With r²SCAN on r²SCAN+rVV10 geometries, we obtain for a surface Hf atom (bonded to 6 O, and to F of the adsorbate; 1.7 Å below the adsorbate-free surface's top heavy atom; Hf-O 1.96 to 2.56 Å, Hf-adsorbate F 2.33 Å) beside reacted NF3 (split into FN (on O) and 2 × F (on Hf)) on hydroxylated (1̄11) surface of monoclinic HfO₂ with 2.3 terminal and 2.3 bridging OH groups per nm² (surface concentration Γ = 0.76 nm⁻²) (remark: other products may be lower) a Bader charge of Hf (ground state) of 2.65 e and a Bader charge of Hf (with the core hole, counting its charge) of 2.80 e.